{"compound": "Ga5BP6", "space_group": "Pmm2", "system": "on the lattice of Ga5BAs6", "method": "r2SCAN meta-GGA", "mean nearest-neighbour (NN) spacing [Å]": 2.313, "mean distance between the P site and its first-shell neighbors [Å]": 2.372}